DFT results

Crystal  System  Functional  Remark  IR band intensity per simulation cell (electric field along the surface normal) [km/mol]
OH-terminated amorphous SiO₂ (4.1 OH nm⁻²)  band of the antisymmetric C-H stretch of CH2 bonded to two C (mixed with the antisymmetric C-H stretch of CH2 bonded to C and Si; one mode per cell) at the reacting site after the step O-H* + Si(nPr)Cl3 → O-Si(nPr)Cl2* + HCl, in-plane cell area of 1.5 nm²  r²SCAN+rVV10  not checked against measurements; one small patch, and a learned potential made the glass; the product may have lower forms  3.8